Computed values

an O vacancy with added S near the interface of amorphous La2O3 on amorphous SiO2, 1.8 Å into the amorphous La2O3 from interface 1 | HISS (remark: one site in one model; a metastable level in HSE06; the defect moves or rebonds away from this site; includes a wider rearrangement of the stack; an unsure charge correction; its depth differs with its charge; the same calculation in HSE06 missed its lab check) | (+5/+4) charge transition level above the VBM of amorphous La$_{2}$O$_{3}$: 2.01 eV | (+4/+3) charge transition level above the VBM of amorphous La$_{2}$O$_{3}$: 3.90 eV | (+3/+2) charge transition level above the VBM of amorphous La$_{2}$O$_{3}$: 1.27 eV | (+2/+1) charge transition level above the VBM of amorphous La$_{2}$O$_{3}$: 4.01 eV
O-vacancy defect near the interface of an amorphous La$_{2}$O$_{3}$ film on amorphous HfO$_{2}$, 3.2 Å into the amorphous HfO2 from interface 1, at a site bonded to 4 Hf | TASK (remark: one site in one model; a metastable level in HSE06; the same calculation in HSE06 missed its lab check) | (+1/0) charge transition level above the VBM of amorphous La$_{2}$O$_{3}$: 3.02 eV